DFT results

compound  system  functional  remark  r(Si-O) [Å]  smallest bonded Si–Si distance [Å]  longest Si–Si bond [Å]  d(Si–O_ads) [Å]
Si(100)-(2×1), with one OH and one H on each dimer, and every OH on the same side of the row  surface Si atom (bonded to O and 2 Si, and to O of the adsorbate; 1.4 Å below the adsorbate-free surface's top heavy atom) beside reacted SOCl2 (split into Cl2S (with no bond to the surface) and O (on Si)), coverage 0.85 per nm²  r²SCAN+rVV10  the surface is metastable, as it has a lower form; other products may be lower  1.64  2.35  2.37  1.65